1. AuAsO3 (#12), temperature: 300 K: r²SCAN phononic part of the thermal conductivity 18 W m-1 K-1, isotope-pure lattice thermal conductivity (LTC) 18 W m-1 K-1, polycrystalline lattice thermal conductivity (100 nm grain size) 10 W m-1 K-1, thermal diffusivity due to phonons 7.5 mm²/s, heat capacity at constant volume (Cv) 2.37 MJ/(m³ K), anharmonic linewidth/frequency (heat-capacity-weighted, %) 1.0
2. olivine-type NaErGeO4, temperature: 300 K: r²SCAN phononic part of the thermal conductivity 4.8 W m-1 K-1, isotope-pure lattice thermal conductivity (LTC) 4.9 W m-1 K-1, polycrystalline lattice thermal conductivity (100 nm grain size) 3.2 W m-1 K-1, thermal diffusivity due to phonons 2.0 mm²/s, heat capacity at constant volume (Cv) 2.38 MJ/(m³ K), anharmonic linewidth/frequency (heat-capacity-weighted, %) 2.0